Calculated properties

galena (PbS) in Fm-3m, cubic, Be_Pb | DD-RSH-CAM | nearest-neighbour Be–S distance, charge state 0: 2.03 angstrom | distance of the Be atom from the lattice site, charge 0: 1.26 angstrom